DFT results

[optB88-vdW] CaSc2Se4 [I422]: directional harmonic mean hole mass ⟨1/mh*⟩⁻¹ = 0.934 m0
[DFT-PBEsol] CdPtH₆ [R-3] (remark: without LO-TO splitting): top zone-centre optical mode = 2103 cm⁻¹
[r2SCAN+SOC] TiNbNi₂Zn₂ [P-3m1], P = 5 GPa: volume = 13 Å3/atom
[r2SCAN+D3(BJ)-ATM] Y3Sc2InN6 [C2/m] (remark: doubtful): static dielectric constant κ = 176
[MACE-MPA-0 (machine-learned potential)] Sr₂CuZnN [P4/mmm]: bulk modulus B0 = 42 GPa
[DFT-PBEsol] LuGeBi [Cmcm]: volume = 24 Å3/atom
[DFT-PBEsol] NaCaLuF₆ [P3]: calculated smallest valence-to-conduction band gap at the same k-point = 7.385 eV
[DFT-r2SCAN] Zr2MgIn [Pmmm]: intrinsic resistivity at 300 K = 26 μΩ cm
[DFT-r2SCAN] KLiNb2O6 [R3]: electron band mass = 1.07 m0
[vdW-DF-cx] TiPdAu [I4mm], -1.5% biaxial strain in the (110) plane: volume = 15 Å3/atom
[DFT-r2SCAN] Na2Pb2S3 [C2/m], -0.75% uniaxial strain along [001]: volume = 29 Å3/atom
[DFT-PBEsol] Hf₂NbAg [P4/mmm]: stiffness matrix element C13 = 109.1 GPa, stiffness matrix element C33 = 139.1 GPa, stiffness matrix element C44 = 72.39 GPa, intraband plasma frequency ωp (isotropic average) = 4.973 eV, Drude plasma frequency for light polarized in the basal plane = 5.251 eV, Drude ħω_p (c-axis component) = 4.364 eV
[DFT-PBEsol] Rb₂TiCl₆ (rubidium hexachlorotitanate) [P-3m1]: static dielectric constant κ = 10
[PET-OMat-S (machine-learned potential)] CoPt₂Sn [P4/mmm] (remark: not the ground state): ΔHf = -0.2 eV/atom
[RS-DDH] Ti₃SnO₈ [C222]: calculated band-gap energy = 4.0 eV
[AM05] Mn₂NiPt₉ [P-3m1], +2.4% (0001) biaxial strain: average DOS within approximately ±0.4 eV of the Fermi level = 1.139 states/eV per atom, spin polarization around the Fermi energy = -0.39 %, max. atomic spin moment ms = 3.696 Bohr magnetons
[DFT-PBEsol] ZrAg₅ [Cmmm]: calculated band-gap energy = 0.0 eV
[DFT-HSE06] Ta₃Cr [P4/mmm]: calculated band-gap energy = 0.0 eV
[DFT-HSE06] ordered Mg₀.₂Zn₀.₈Se₀.₂Te₀.₈ [R3m]: ΔHf = -0.7 eV/atom
[HLE17] Na3TeO3F3 [R3], at 3 GPa: calculated band-gap energy = 3.2 eV
[WC] CdNi₂Si₂ [I4/mmm]: average DOS within approximately ±0.2 eV of the Fermi level = 0.492 states/eV per atom
[DFT-HSE06] VZrCN [R3m]: stiffness matrix element C13 = 169.5 GPa, stiffness matrix element C33 = 535.4 GPa, stiffness matrix element C44 = 198.0 GPa, Poisson's ratio νH in the Hill approximation = 0.233, polycrystalline P-wave velocity = 8.924 km s⁻¹, transverse sound velocity vt of the polycrystalline aggregate = 5.268 km s⁻¹
[MS-B86bl] HfV₃P₂ [I4mm], +1.5% (110) biaxial strain: volume = 14 Å3/atom
[DFT-r2SCAN] TiMoNbC₃ [C2]: average DOS within approximately ±0.4 eV of the Fermi level = 0.388 states/eV per atom, maximum zone-centre phonon frequency ω_max of the modelled cell = 698.8 cm⁻¹